## amorphous HfO2 with 6.7 OH/nm², Hf(NO3)4 adsorbed on a full inhibitor layer of aniline (bound by aniline + OH* → C6H6N* + H2O; 4.2 per nm²), less one molecule per cell,, slab cell with a surface area of 1.19 nm²
HSE06-D3(BJ)//r2SCAN+rVV10 results
remark: not checked against measurements; one patch of a glass that a learned potential made
ΔE_ads for the molecularly adsorbed state (negative = stable): -0.78 eV

## clean Ru(0001) surface, (2,4-dimethylpentadienyl)(ethylcyclopentadienyl)ruthenium adsorbed on a full inhibitor layer of ethanol (bound by EtOH → C2H5O* + ½ H2; 5.7 per nm²), less one molecule per cell,, slab cell with a surface area of 1.57 nm²
optB88-vdW//r2SCAN+rVV10 results
remark: not checked against measurements
ΔE_ads for the molecularly adsorbed state (negative = stable): -0.78 eV

## bare TiN(100) surface, dicarbonyl(cyclopentadienyl)(ethyl)ruthenium adsorbed, slab cell with a surface area of 1.16 nm²
optB88-vdW//r2SCAN+rVV10 results
remark: not checked against measurements
ΔE_ads for the molecularly adsorbed state (negative = stable): -1.52 eV

## clean Cu(111) surface, MoO2Cl2 adsorbed on a full inhibitor layer of acetic acid (bound by AcOH → C2H3O2* + ½ H2; 6.7 per nm²), less one molecule per cell,, slab cell with a surface area of 1.48 nm²
rev-vdW-DF2//r2SCAN+rVV10 results
remark: not checked against measurements; a small barrier may precede the bound state; the inhibitors move aside, over an unknown barrier
ΔE_ads for the molecularly adsorbed state (negative = stable): -0.93 eV

## α-cristobalite SiO2(101) with 4.9 OCH3 per nm², HfCl4 adsorbed, 1.63 nm² cell
r2SCAN+rVV10 results
remark: not checked against measurements
ΔE_ads for the molecularly adsorbed state (negative = stable): -1.07 eV

## clean W(110) surface, WOCl4 adsorbed on a full inhibitor layer of (dimethylamino)trimethylsilane (bound by SiMe3(NMe2) → SiC5H14N* + ½ H2; 2.0 per nm²), less one molecule per cell,, slab cell with a surface area of 1.48 nm²
rev-vdW-DF2//r2SCAN+rVV10 results
remark: not checked against measurements
ΔE_ads for the molecularly adsorbed state (negative = stable): -4.17 eV

## Si0.5Ge0.5(100)-(2×1) slab with one H adsorbed on each atom of the surface dimers, tricarbonyl(2,3-dimethylbutadiene)ruthenium adsorbed, slab cell with a surface area of 1.22 nm²
r2SCAN+rVV10 results
remark: not checked against measurements; one random arrangement of the alloy
ΔE_ads for the molecularly adsorbed state (negative = stable): -0.57 eV

## molybdenum (110) surface with an ordered (2×1) oxygen adlayer in three-fold hollows at half-monolayer coverage, MoF6 adsorbed, slab cell with a surface area of 1.12 nm²
rev-vdW-DF2//r2SCAN+rVV10 results
remark: not checked against measurements; includes a rearrangement of the surface
ΔE_ads for the molecularly adsorbed state (negative = stable): -1.51 eV

## amorphous Al2O3 with 7.2 OH/nm², MoCl5 adsorbed on a full inhibitor layer of octylphosphonic acid (bound by OctPO3H2 → OctPO3H2*; 4.5 per nm²), slab cell with a surface area of 1.11 nm²
HSE06-D3(BJ)//r2SCAN+rVV10 results
remark: not checked against measurements; one patch of a glass that a learned potential made; the reference layer relaxed to a lower form; the slab has a lower form
ΔE_ads for the molecularly adsorbed state (negative = stable): -0.62 eV